r2SCAN run on orthorhombic La2GeSi (Pmc21, orthorhombic) finished: mass density = 5.943 g/cm³, average nearest-neighbor distance = 2.885 angstrom, lattice parameter a = 4.070 angstrom, b-axis lattice constant = 6.099 angstrom, lattice parameter c = 8.522 angstrom, average nearest-neighbor distance at the 2-coordinate Ge site = 2.604 angstrom
r2SCAN run on tetragonal Cs2PoBrCl5 (I4mm, tetragonal) finished: mass density = 3.910 g/cm³, average nearest-neighbor distance = 2.893 angstrom, lattice parameter a = 7.626 angstrom, lattice parameter c = 10.69 angstrom, average nearest-neighbor distance for bromine atoms = 2.761 angstrom, average nearest-neighbor distance for chlorine atoms = 2.615 angstrom
r2SCAN run on orthorhombic WPdCu (Cmcm, orthorhombic) finished: mass density = 14.06 g/cm³, average nearest-neighbor distance = 2.631 angstrom, lattice parameter a = 2.676 angstrom, b-axis lattice constant = 14.14 angstrom, lattice parameter c = 4.418 angstrom, average nearest-neighbor distance at the 12-coordinate Cu site = 2.676 angstrom
PBEsol run on Mg2NbO3 (C2/m) finished: mass density = 5.436 g/cm³, average nearest-neighbor distance = 2.095 angstrom, lattice parameter a = 5.028 angstrom, b-axis lattice constant = 2.913 angstrom, lattice parameter c = 7.906 angstrom, β (conventional cell) = 90.05 °